| Crystal | Case | Method | Volume per atom [Å^3/atom] |
|---|---|---|---|
| L12 Ni3Si | at 1.5 GPa | PBEsol | 10.3 |
| L12 Au3Pd | - | PBEsol | 16.3 |